Computed values

[MS2] Li₂GeMoS₆ (R3, No. 146) (remark: doubtful: so small a gap may close between the k-points): calculated band gap = 0.07 eV
[PBE0] SnSiC2 (P-4m2): calculated band gap = 2.81 eV